DFT results

* diamond cubic Si [Fd-3m], Re on Si's site, charge 0, spin 1/2, about D2d symmetry, nucleus: Si with 3 Si at 2.36 to 2.37 Å and 1 Re at 2.37 Å, 2.37 Å from the atom with the most spin, mean of 4 alike: hybrid DFT (HSE06) (remark: a mean over unlike nuclei or directions; the isotropic part lacks core polarization) smallest-magnitude principal value of the ²⁹Si hyperfine tensor 34.9 MHz, intermediate-magnitude principal value of the ²⁹Si hyperfine tensor 35.6 MHz, silicon-29 hyperfine interaction along the principal axis of strongest coupling 39.1 MHz